Computed values

At the r2SCAN level, IrO2 (P42/mnm) (rutile-type structure, in tension along [110], other stresses relaxed) shows a distance between the Ir-O neighbours that the load stretches most (at 12.5% tensile strain) of 2.193 Å.